Computed values

When the Cl_S defect (site 4 of 4) in PbZnS2 (lead zinc sulfide) (space group P3m1, No. 156) (1 of 16 replaced) is calculated with rVV10 (remark: doubtful: the moment doesn't fit the electron count, so bands are partly filled on this k-mesh), the net magnetic moment of the simulation cell (spin only) is 0.670 μ_B and the highest spin moment of any atom is 0.101 μ_B.
When the Sn_S defect in B1 CdS (1 of 16 replaced) is calculated with r2SCAN meta-GGA (remark: doubtful), the net magnetic moment of the simulation cell (spin only) is 2.001 μ_B and the highest spin moment of any atom is 0.478 μ_B.
We ran DFT-LDA on the Sb_Po defect in Rb2PoBr6 (space group Fm-3m, No. 225) (1 of 4 replaced) and found that its net magnetic moment of the simulation cell (spin only) is 0.942 μ_B and its highest spin moment of any atom is 0.149 μ_B.
We ran rVV10 on N substituting for O (next to 1 W) in Ba2WMoO8 (space group I-4) (1 in 16) and found that its net magnetic moment of the simulation cell (spin only) is 1 μ_B and its highest spin moment of any atom is 0.487 μ_B.
When the Pb_Sb defect in Rb2SbF5 (space group Cmcm, No. 63) (1 of 4 replaced) is calculated with GGA-PBEsol, the net magnetic moment of the simulation cell (spin only) is 1 μ_B and the highest spin moment of any atom is 0.156 μ_B.
When the Al_Ge defect (site 1 of 2) in ZrTiGe2O8 (space group P2, No. 3) (1 of 4 replaced) is calculated with r2SCAN meta-GGA, the net magnetic moment of the simulation cell (spin only) is 1 μ_B and the highest spin moment of any atom is 0.118 μ_B.
When the V_Ba^{0} defect (next to 1 I and 10 P) in Ba2P7I (space group P21/m, No. 11) (cell size N_atoms = 40) is calculated with r2SCAN+D4 (remark: doubtful), the net magnetic moment of the simulation cell (spin only) is 0.001 μ_B.
When the P_Po defect in Ba2CdPoO6 (space group Fm-3m, No. 225) (1 of 4 replaced) is calculated with TASK, the net magnetic moment of the simulation cell (spin only) is 1.047 μ_B and the highest spin moment of any atom is 0.169 μ_B.
When Mo substituting for Re (7-fold site) in ReI3 (space group P21/m) (1 in 6) is calculated with DFT-LDA, the net magnetic moment of the simulation cell (spin only) is 0.981 μ_B and the highest spin moment of any atom is 0.241 μ_B.
When the Pb_In defect (next to 1 In and 3 S) in In3GaSeS3 (space group Pm, No. 6) (1 of 12 replaced) is calculated with GGA-PBEsol (remark: doubtful: it relaxed to a cell whose proportions differ from the given one's by over 8%), the net magnetic moment of the simulation cell (spin only) is 0.260 μ_B and the highest spin moment of any atom is 0.038 μ_B.
When the P_S defect (site 1 of 3) in In5Ga3Se5S3 (space group P3m1, No. 156) (1 of 9 replaced) is calculated with r2SCAN+D3(BJ) (remark: doubtful), the net magnetic moment of the simulation cell (spin only) is 0.125 μ_B and the highest spin moment of any atom is 0.045 μ_B.
We ran r2SCAN+rVV10 on Cu substituting for Mn in H2MnSeO5 (space group C2/c) (1 in 4) (remark: not the ground state) and found that its net magnetic moment of the simulation cell (spin only) is 16 μ_B and its highest spin moment of any atom is 4.362 μ_B.
We ran GGA-PBEsol on the Pt_Si defect in chalcopyrite MgSiAs2 (space group I-42d, No. 122) (1 of 16 replaced) (remark: doubtful: the moment doesn't fit the electron count, so bands are partly filled on this k-mesh) and found that its net magnetic moment of the simulation cell (spin only) is 1.499 μ_B and its highest spin moment of any atom is 0.283 μ_B.
When Al substituting for Sn in SnS2 (space group I-42d) (1 in 10) is calculated with GGA-PBEsol, the net magnetic moment of the simulation cell (spin only) is 0.916 μ_B and the highest spin moment of any atom is 0.069 μ_B.
When P substituting for O in CdPbO3 (space group R-3) (1 in 18) is calculated with GAM, the net magnetic moment of the simulation cell (spin only) is 1.047 μ_B and the highest spin moment of any atom is 0.404 μ_B.
We ran rVV10 on Pd substituting for Mo in 2H-MoSe2 (space group P63/mmc) (1 in 8) (remark: doubtful) and found that its net magnetic moment of the simulation cell (spin only) is 0.375 μ_B and its highest spin moment of any atom is 0.251 μ_B.
We ran r2SCAN meta-GGA on the V_Sc^{0} defect (site 1 of 2) in Y2Sc3GaN6 (yttrium scandium gallium nitride) (space group C2/m, No. 12) (cell size N_atoms = 36) (remark: doubtful: the moment doesn't fit the electron count, so bands are partly filled on this k-mesh) and found that its net magnetic moment of the simulation cell (spin only) is 1.886 μ_B and its highest spin moment of any atom is 0.182 μ_B.
When the V_Ag^{0} defect in CaAgF4 (calcium silver fluoride) (space group C2/c, No. 15) (cell size N_atoms = 24) is calculated with MS0, the net magnetic moment of the simulation cell (spin only) is 1 μ_B and the highest spin moment of any atom is 0.300 μ_B.
When the B_C defect in HgCoC4N4Se4 (space group I-4, No. 82) (x_B = 12.5%) is calculated with GGA-PBEsol, the net magnetic moment of the simulation cell (spin only) is 7 μ_B and the highest spin moment of any atom is 2.405 μ_B.
We ran SOGGA on the Sn_In defect (next to 3 P and 1 Sb) in In3GaP2Sb2 (space group P3m1, No. 156) (x_Sn = 16.7%) (remark: doubtful) and found that its net magnetic moment of the simulation cell (spin only) is 0.100 μ_B and its highest spin moment of any atom is 0.028 μ_B.
When the V_La^{0} defect in La2ZrO5 (lanthanum zirconium oxide) (space group Cmcm, No. 63) (cell size N_atoms = 32) is calculated with r2SCAN meta-GGA, the net magnetic moment of the simulation cell (spin only) is 1 μ_B and the highest spin moment of any atom is 0.660 μ_B.
When the Zn_Cu defect in CuAsO4 (space group I-4, No. 82) (1 of 4 replaced) is calculated with HLE16, the net magnetic moment of the simulation cell (spin only) is 1.001 μ_B and the highest spin moment of any atom is 0.137 μ_B.
We ran GGA-PBEsol on the V_H^{0} defect in portlandite (CaH2O2) (cell size N_atoms = 70) and found that its net magnetic moment of the simulation cell (spin only) is 1 μ_B and its highest spin moment of any atom is 0.789 μ_B.
We ran HSE12 on the Li_Cu defect (site 2 of 3) in intermetallic Co2NiCu3Al6 (space group P1, No. 1) (1 of 9 replaced) (remark: doubtful) and found that its net magnetic moment of the simulation cell (spin only) is 7.592 μ_B.
We ran r2SCAN+D3(BJ) on the Se_Cl defect (site 3 of 3) in ordered ZnCl1.5Br0.5 (space group Pmm2, No. 25) (1 of 12 replaced) and found that its net magnetic moment of the simulation cell (spin only) is 1 μ_B and its highest spin moment of any atom is 0.551 μ_B.
When the Pb_Na defect in NaLaNiWO6 (space group P21/m, No. 11) (1 of 4 replaced) is calculated with r2SCAN+rVV10, the net magnetic moment of the simulation cell (spin only) is 7 μ_B and the highest spin moment of any atom is 1.623 μ_B.
We ran HSE06 hybrid DFT on Li substituting for W in tetragonal WO3 (space group P4/ncc) (1 in 8) (remark: doubtful) and found that its net magnetic moment of the simulation cell (spin only) is 2.999 μ_B.
We ran HSE06 hybrid DFT on the S_O defect (next to 1 Cr) in CrIn2SbO8 (space group Cmmm, No. 65) (1 of 16 replaced) and found that its net magnetic moment of the simulation cell (spin only) is 2 μ_B and its highest spin moment of any atom is 1.672 μ_B.
We ran GGA-PBEsol on the Ni_Cu defect (site 2 of 3) in ScCu2InO4 (scandium copper indium oxide) (space group C2/m, No. 12) (1 of 8 replaced) and found that its net magnetic moment of the simulation cell (spin only) is 1 μ_B and its highest spin moment of any atom is 0.836 μ_B.
When Zn substituting for As in UAs (space group Fm-3m) (1 in 16) is calculated with r2SCAN meta-GGA (remark: doubtful), the net magnetic moment of the simulation cell (spin only) is 40 μ_B.
We ran GGA-PBEsol on the V_Sc^{0} defect in ScInGaN3 (scandium indium gallium nitride) (space group C2/m, No. 12) (cell size N_atoms = 24) (remark: doubtful) and found that its net magnetic moment of the simulation cell (spin only) is 0.089 μ_B and its highest spin moment of any atom is 0.018 μ_B.
When the Sb_Si defect in Sr3SiO5 (space group P4/ncc, No. 130) (1 of 4 replaced) is calculated with r2SCAN meta-GGA, the net magnetic moment of the simulation cell (spin only) is 1 μ_B and the highest spin moment of any atom is 0.245 μ_B.